DFT results

gaseous ReI, name: rhenium monoiodide / ωB97M-V//ωB97X-D3(BJ) (remark: a ground state's spin is unsure) / Re 6s component of the MO emptied upon vertical ionization: 37 % / I 5p component of the MO emptied upon vertical ionization: 36 % / Re 5d component of the MO emptied upon vertical ionization: 14 % / fraction of the vertically ionized orbital outside the occupied free-atom shells: 11 % / root-mean-square radius of the orbital emptied on vertical ionisation: 2.2 Å
gaseous Re(NMe2), name: (dimethylamido)rhenium / ωB97M-V//ωB97X-D3(BJ) / Re 6s component of the MO emptied upon vertical ionization: 78 % / Re 5d component of the MO emptied upon vertical ionization: 19 % / root-mean-square radius of the orbital emptied on vertical ionisation: 1.8 Å
gaseous ReO(NH2), name: amidooxorhenium / ωB97M-V//ωB97X-D3(BJ) / Re 6s component of the MO emptied upon vertical ionization: 48 % / Re 5d component of the MO emptied upon vertical ionization: 45 % / O 2p component of the MO emptied upon vertical ionization: 4 % / root-mean-square radius of the orbital emptied on vertical ionisation: 1.5 Å
gaseous ReO(NMe2), name: (dimethylamido)oxorhenium / ωB97M-V//ωB97X-D3(BJ) / Re 6s component of the MO emptied upon vertical ionization: 49 % / Re 5d component of the MO emptied upon vertical ionization: 44 % / O 2p component of the MO emptied upon vertical ionization: 5 % / root-mean-square radius of the orbital emptied on vertical ionisation: 1.6 Å